First-principles data

1. thulium nickel borocarbide (TmNi2B2C) (space group I4/mmm, tetragonal), (1 1 2) surface, B-terminated, with TmNi2C beneath: r2SCAN electron work function 4.15 eV
2. L12 LaSn3 (space group Pm-3m), (100) surface, ending in 2 Sn over LaSn: r2SCAN electron work function 4.46 eV
3. Ca8Sb5Te(1 0 1) (space group I-4, tetragonal), Ca-terminated, with Sb and 2 Ca beneath: r2SCAN+rVV10 electron work function 3.39 eV
4. FeCo3Al2 (space group P4/mmm), (100) surface, ending in half a plane of FeAl2 over 3 Co: r2SCAN electron work function 3.94 eV
5. calcium indium oxide Ca7In3O2 (space group Cmmm, orthorhombic), (1 1 0) surface, CaO-terminated, with Ca and In beneath: r2SCAN electron work function 2.56 eV
6. barium niobium oxide Ba2Nb5O9 (space group P4/mmm, tetragonal), (1 0 0) surface, Ba2NbO4-terminated, with Nb4O5 beneath: r2SCAN electron work function 1.21 eV
7. Heusler Pd2TiSn(1 1 0), Pd2TiSn-terminated, with Pd2TiSn beneath: r2SCAN electron work function 4.42 eV
8. intermetallic La5Rh4(1 0 0) (space group Pnma, orthorhombic), Rh-terminated, with 2 La and 2 La beneath: r2SCAN electron work function 2.67 eV
9. Y5Pd4Si6 (space group Immm), (011) surface, ending in YSi over Y: r2SCAN electron work function 2.57 eV
10. manganese arsenide Mn3As (space group Cmcm, orthorhombic), (1 1 0) surface, Mn-terminated, with As beneath: r2SCAN electron work function 3.90 eV
11. HgGeTe(10-10) (space group P3m1, trigonal), Hg-terminated, with Ge beneath: r2SCAN+rVV10 electron work function 4.26 eV
12. intermetallic MnCoAl12(1 0 0) (space group Amm2, orthorhombic), terminated by a half layer of Al, with 2 Al beneath: r2SCAN electron work function 4.37 eV
13. CsCl-type YRh(1 0 0), terminated by a half layer of Y, with Rh beneath: r2SCAN electron work function 2.30 eV
14. intermetallic HfRh4Zn2Ga(1 0 0) (space group P4/mmm, tetragonal), Rh2ZnGa-terminated, with HfRh2Zn beneath: r2SCAN electron work function 4.64 eV
15. GaSi23 (space group Pm-3n), (111) surface, ending in Si over 3 Si: r2SCAN electron work function 4.97 eV
16. D0c Pt3Al(1 1 0), terminated by a half layer of Pt, with Pt beneath: r2SCAN electron work function 5.07 eV